Computed values

(111) superlattice composed of the perovskites SrTiO₃ and CaHfO₃, 3 and 1 cation planes in turn, stress-free
functional: LDA
remark: not checked against measurements
energy measured from the phase-separated perovskites 0.75 SrTiO₃ + 0.25 CaHfO₃: 103.5 meV per formula unit

rhombohedral BaTiO3 (R3m), Fe on Ba's site
functional: HSE06
remark: a further charge may be stable; this method missed its lab check
highest stable charge state: 2 e

organosilicate glass (SiCOH) with two methyl groups to three Si (modelled as Si27C18O45H54), reaction Si-O + CH3OH → Si-OCH3 + H-O of one molecule with one Si-O bond, at one 1.62 Å bond picked as typical, with the attacked Si bonded to 4 O, and the leaving O to 2 Si at an angle of 145° to the bond
functional: r2SCAN+rVV10
remark: barely checked against measurements; the glass is a bond-switching model; probably about 0.2 eV too low, to judge by coupled cluster on molecules
reaction barrier measured from the free molecule and the empty glass: 1.30 eV
reaction barrier measured from the molecule's most stable state beside the bond: 1.87 eV

the Al adatom on Al/Cu-terminated C2/m CuAl(20-1), top atoms shifted to the lowest form found in the cut's own cell, cell with β = 125°
functional: r2SCAN + transition-state theory with r2SCAN vibrations
remark: this method missed its lab check on pure metals' adatoms; this form of the face wouldn't be stable in equilibrium
log10 D_defect (cm²/s) at 300 °C, ∥ [01̄0]: -6.9
log10 of the surface diffusion coefficient for mass transport times layer thickness, δD_s in cm³/s, at 100 °C along [01̄0] for the stoichiometric crystal: -21.1
log10 of the surface diffusion coefficient for mass transport times layer thickness, δD_s in cm³/s, at 300 °C along [01̄0] for the stoichiometric crystal: -17.2
log10 of the surface diffusion coefficient for mass transport times layer thickness, δD_s in cm³/s, at 400 °C along [01̄0] for the stoichiometric crystal: -16.1

the reaction SiH4* → SiH3* + H* on Co/Si-terminated CoSi(100) precovered with 20.5 Co per nm², 1.17 nm² cell
functional: r2SCAN+rVV10//rev-vdW-DF2
remark: not checked against measurements; the energy of spin polarization is rev-vdW-DF2's; it may split as it lands; an adsorbed state may be short-lived; the slab's lower magnetic state isn't used
reaction energy for separately adsorbed reactants and products: -1.27 eV

amorphous InGaZnO4 (cooled at 3 K/ps), Ga atom (bonded to 4 O at 1.81 to 1.90 Å), defect-free, quenched sample 4
functional: r2SCAN with semicore states
remark: such values missed their lab check; a learned potential made the glass; the sign means little, as η is near 1
NQCC C_Q for Ga-71: -27.5 MHz

α-cristobalite SiO₂(101) slab terminated by 4.9 single Si–OH groups per nm² of surface, etch step (*O)SiF3 + SF4(g) → *OSF3 + SiF4(g) (SF4 breaking the last Si-O back bond; once the site has reacted with 2 HF), 1.63 nm² cell
functional: transition-state theory on rev-vdW-DF2//r2SCAN+rVV10
remark: r2SCAN+rVV10 missed its lab check on barriers
decadic logarithm of the barrier-crossing frequency per vacant site in s⁻¹ from the gas at 1 Torr and 25 °C: -10.3
decadic logarithm of the barrier-crossing frequency per vacant site in s⁻¹ from the gas at 1 Torr and 250 °C: -6.5
decadic logarithm of the barrier-crossing frequency per vacant site in s⁻¹ from the gas at 1 Torr and 600 °C: -4.3
log₁₀ of the surface reaction rate constant k (s⁻¹) from the adsorbed state at 25 °C: -6.0
log₁₀ of the surface reaction rate constant k (s⁻¹) from the adsorbed state at 250 °C: 0.8
log₁₀ of the surface reaction rate constant k (s⁻¹) from the adsorbed state at 600 °C: 4.5

PtSi (#62), free-standing wire, 0.62 nm across and running along [001],, 12 atoms per repeat, as Pt6Si6
functional: PBEsol on rescaled r2SCAN geometries
remark: partly reconstructed from the ideal cut
broadened density of states at the Fermi level (EF in the band gap): 0.220 states/(eV atom)

Cu (#225), B-C interstitial pair, 108-site supercell, 1.56 Å apart, sharing 2 host neighbours, B beside 6 Cu, C beside 6 Cu
functional: PBEsol on rescaled r2SCAN geometries
remark: not checked against measurements; the lone B has another site of nearly the same energy
binding energy of the complex (positive if association is favoured): 0.298 eV

HfZrO4 (P-1), interstitial Na, an ordered alloy
functional: DD-RSH-CAM
remark: a lower state may be missing; the carriers may be the host's own; a further charge may be stable; this method missed its lab check
highest stable charge state: 1 e
lowest value of q among the stable charge states: 0.00 e

amorphous In-Ga-Zn oxide (In:Ga:Zn = 3:2:1), O vacancy (charge +1; the missing O was bonded to 1 In, 1 Ga and 1 Zn; nearest metals Ga at 1.9 Å, Zn at 2.5 Å, In at 2.6 Å, In at 3.1 Å and Ga at 3.4 Å)
functional: r²SCAN
remark: not checked against measurements; a learned potential made the glass; it may ionize in a larger cell; this form is never the stable one in HSE06
standard deviation of the complete electron paramagnetic resonance line shape from hyperfine coupling to indium, gallium and hydrogen nuclei: 103.5 mT
square root of the second central moment of the full EPR spectrum due to In, Ga and H hyperfine interactions without the nucleus contributing most: 28.2 mT
participation ratio P of the spin distribution (~170-atom cell, whole cell = 1): 0.031

clean Mo(110) surface, Mo(CO)6 adsorbed on a full inhibitor layer of trimethoxy(propyl)silane (bound by Si(nPr)(OMe)3 → SiC5H13O2* + CH2O* + ½ H2; 2.0 per nm²), 1.54 nm² cell
functional: transition-state theory on optB88-vdW//r2SCAN+rVV10
remark: not checked against measurements; with estimated vibrations
activation energy for molecular desorption from the Arrhenius equation at 250 °C: 0.60 eV
log10 of the rate constant for non-dissociative desorption in s⁻¹ at 150 °C: 9.2
log10 of the rate constant for non-dissociative desorption in s⁻¹ at 250 °C: 10.6
log10 of the rate constant for non-dissociative desorption in s⁻¹ at 350 °C: 11.5

amorphous phase of Si₂N₂O, reaction Si-O + H2 → Si-H + H-O of one molecule with one Si-O bond, at one 1.63 Å bond picked for a low transition state, with the attacked Si bonded to 3 O and 1 N, and the leaving O to 2 Si at an angle of 120° to the bond
functional: r2SCAN+rVV10
remark: this method missed its lab check on reaction energies; a learned potential made the glass; the attacked bond doesn't fully break
reaction energy relative to the gas-phase molecule and the pristine glass (negative = exothermic): 0.39 eV

SiH₂Cl₂/β-Ga₂O₃(010) (clean surface), coverage 0.73 per nm², intact
functional: r2SCAN+rVV10
remark: the surface is metastable, as it has a lower form; at best metastable, as a reacted form is lower in r2SCAN+rVV10
length of the shortest adsorbate-to-surface Cl-Ga bond: 2.25 Å
length of the shortest adsorbate-to-surface Si-O bond: 1.66 Å
largest change in d(Si–Cl) from the free to the adsorbed molecule: 0.355 Å
largest change in d(Si–H) from the free to the adsorbed molecule: -0.012 Å

amorphous In-Ga-Zn-O (In:Ga:Zn = 3:1:2), Ga atom (neighbours O at 1.83, 1.84, 1.87 and 1.89 Å; nearest metal Ga at 2.78 Å), defect-free, quenched sample 6
functional: HSE06 ΔSCF on r2SCAN geometries
remark: not checked against measurements; a learned potential made the glass
EB(Ga 2p) − ⟨EB(Ga 2p, defect-free film)⟩: 0.10 eV

amorphous Si3N4 with 4.3 NH2 and 4.3 NH per nm², reaction N-H* + Ru(tmm)(CO)3 → N-Ru(CO)3(tmm·H)* (Ru(tmm)(CO)3 = tricarbonyl(trimethylenemethane)ruthenium) at a full inhibitor layer of butylamine (bound by BuNH2 → C4H11N*; 1.7 per nm²), less one molecule per cell,, 1.16 nm² cell, gas at 10 Pa
functional: transition-state theory on optB88-vdW//r2SCAN+rVV10
remark: not checked against measurements; a lower path may exist; from a constrained structure, not a true saddle; its edge-sharing tetrahedra may be unusually reactive; one patch of a glass that a learned potential made; the slab has a lower form; the true top may be higher; with estimated vibrations
common logarithm of the forward reaction rate coefficient (per second, from the adsorbed state) at 250 °C: 4.5

gaseous TaHCl2, name: dichlorohydridotantalum
functional: binary-encounter-Bethe (BEB) theory on Hartree-Fock orbitals with an ωB97M-V threshold
remark: not checked against measurements; Hartree-Fock's electronic state may differ from DFT's
total ionisation cross section σ_ion for 10 eV electrons: 0.194 Å²
total ionisation cross section σ_ion for 12 eV electrons: 0.519 Å²
total ionisation cross section σ_ion for 15 eV electrons: 1.78 Å²
total ionisation cross section σ_ion for 20 eV electrons: 4.71 Å²
total ionisation cross section σ_ion for 30 eV electrons: 8.22 Å²
total ionisation cross section σ_ion for 50 eV electrons: 10.8 Å²

monoclinic HfO2 (P21/c), interstitial N next to interstitial N, charge +1, spin 1/2, about C1 symmetry, nucleus: N with 1 N at 1.31 Å, 1 O at 1.44 Å and 3 Hf at 2.31 to 2.64 Å, part of the defect, 1.31 Å from the atom with the most spin
functional: DD-PBE0 on HSE06 geometries
remark: this charge is never the stable one
a_iso(¹⁴N): 20.4 MHz
b(¹⁴N) in A∥ = a + 2b: 17.4 MHz
quadrupolar coupling constant CQ for nitrogen-14: 5.65 MHz
local spin population from Voronoi analysis: 0.284 electrons

pseudomorphic Os/Ni(100), 3 monolayers
functional: r2SCAN+rVV10
work function: 5.59 eV
d_min between first-ML atoms and substrate Ni: 2.59 Å
atoms-in-molecules (AIM) charge per atom of the first layer: -0.04 e
magnitude of the Hirshfeld spin moment per top-layer atom: 0.00 Bohr magnetons
surface d-band center vs. EF, top layer: -2.16 eV

5-layer stack of GaSe in AbbA BccB AbbA BccB AbbA stacking, sites lettered from the bottom, anions in capitals
functional: rev-vdW-DF2 with spin-orbit coupling
remark: not checked against measurements
E_VBM − E_vac (top-side vacuum, k at 0.07 of Γ→K): -5.342 eV
share of the VBM partial charge density in layer 1 from the bottom: 10 %
share of the VBM partial charge density in layer 2 from the bottom: 24 %
share of the VBM partial charge density in layer 3 from the bottom: 31 %
share of the VBM partial charge density in layer 4 from the bottom: 24 %
share of the VBM partial charge density in layer 5 from the bottom: 10 %

Ge–O bond cleavage in Ge(OH)₂F-OSiH₃ (a cluster model of SiGe oxide) by HF and H₃O⁺ in aqueous solution, 3 further explicit waters, etchant at 1 mol/L, its parts already together, associative path
functional: ωB97M-V/SMD//B3LYP-D4
remark: this method missed its lab check
relative electronic energy of the product complex (separated reactants set to zero): -62.6 kJ/mol

F-terminated amorphous Al₂O₃ (7.2 F nm⁻²), reaction F* + SiMe3(NMe2) → NMe2* + SiMe3F (SiMe3(NMe2) = (dimethylamino)trimethylsilane), 1.11 nm² cell, gas at 10 Pa
functional: transition-state theory on rev-vdW-DF2//r2SCAN+rVV10
remark: this method missed its lab check on sticking probabilities; one patch of a glass that a learned potential made; other bonds change too; the slab has a lower form
Ea(from adsorbed state, 250 °C) in the Arrhenius rate law: 1.77 eV
common logarithm of the forward reaction rate coefficient (per second, from the adsorbed state) at 250 °C: -3.7
log10 of the reverse rate constant in s⁻¹ at 250 °C: 7.6
lg of the reactive collision probability at the surface at 250 °C: -8.1

interstitial O in amorphous In-Ga-Zn oxide (In:Ga:Zn = 1:3:6), at a site where it rests at charge 0 as a peroxide ion, with O bonded to Ga at 2.25 Å, In at 2.27 Å, and O bonded to Ga at 1.92 Å, Zn at 2.03 Å, Zn at 2.27 Å
functional: DD-PBE0
remark: a learned potential made the glass; not checked against measurements, and a related check on crystals missed; one site in one model
(-2/0) level's depth below the conduction band minimum: 1.40 eV
(-2/0) level relative to the valence band maximum: 2.31 eV

Si₂Ti (#70), C54 structure, axes b < a < c, in compression along [001], other stresses relaxed
functional: r²SCAN
remark: past the first instability in r2SCAN
(V − V0)/V0 at 16% strain in compression: -5.4 %
(V − V0)/V0 at 16.6% strain in compression: -4.7 %
(V − V0)/V0 at 18% strain in compression: -2.7 %